First-principles data

When CdSb₂Br₂ (R3̄m) is calculated with rev-vdW-DF2, the mean atomic volume is 32.1 Å³/atom. When Mo₂ScB₆ (R3̄m) is calculated with DFT-r2SCAN, the r2SCAN logarithmically averaged phonon energy ħω_log is 41.2 meV and the r2SCAN-calculated λ × mean-squared phonon energy is 827 meV². We ran r²SCAN+rVV10 on ZnK₂Sb₄ (I4̄2d) and found that its mean atomic volume is 33.2 Å³/atom. We ran Boltzmann equation in PET-MAD, on a structure that the potential relaxed and DFT didn't on PdSr₄O₅ (C2/c) (temperature: 300) and found that its MLIP-BTE ⟨κ_lat⟩ at 300 K is 3.74 W m⁻¹ K⁻¹, its phonon thermal conductivity in the direction of highest conductivity at 300 K from Boltzmann transport calculations with an ML potential is 3.96 W m⁻¹ K⁻¹, its MLIP-BTE phonon thermal conductivity at 300 K, minimised over all directions is 3.51 W m⁻¹ K⁻¹, its κph anisotropy ratio (max/min, 300 K, MLFF + BTE) is 1.13, its MLIP-BTE average κ_lat at 300 K with no isotope scattering is 3.76 W m⁻¹ K⁻¹ and its average phonon linewidth-to-frequency ratio at 300 K from the Boltzmann transport equation with a machine-learned interatomic potential is 3.4 %. When ordered Mg₀.₅Zn₀.₅Te (F4̄3m) is calculated with DFT-r2SCAN, the effective mass of electrons is 0.15 m₀. We ran r²SCAN+D4 on AlICl₆ (P2₁) and found that its I EFG Vzz is -177.38 10²¹ V/m², its asymmetry parameter of the electric field gradient at the iodine site is 0.11 and its highest ¹²⁷I NQR frequency is 883.0 MHz. When YBF (R3̄m) is calculated with r²SCAN+rVV10, for the best-conducting or the mean polarisation, the photon energy at which the interband ε2 reaches 1 for the best-conducting or the mean polarization is 0.89 eV and the lowest plasmon resonance energy (max-conductivity or avg. polarization) is 0.63 eV. We ran DFT-HSE06 on orthorhombic ZrSrO₃ (Pnma) and found that its calculated Eg (direct) is 5.34 eV. When Na3Lu2(PO4)3 (C2/c) is calculated with DFT-r2SCAN, the formation enthalpy is -2.90 eV atom⁻¹. We ran r²SCAN, quasi-harmonic to first order on Cu₂BaS₂ (P3̄m1) and found that its αV/3 at 300 K (r2SCAN) is 25.3 ×10⁻⁶ K⁻¹, its mode-averaged Grüneisen parameter at 300 K calculated with the r²SCAN functional is 2.62 and its isochoric temperature derivative of pressure at 300 K from r2SCAN is 5.10 MPa/K. We ran r²SCAN+rVV10 on Be₂Ni₃Y (Cmmm) and found that its calculated band gap is 0.00 eV. When Zn₇Li (Fm3̄m) is calculated with DFT-r2SCAN, the formation enthalpy is -0.04 eV atom⁻¹.